First-principles data

gaseous ZnI, name: zinc monoiodide
functional: ωB97X-D3(BJ)
R_Zn–I: 2.481 Å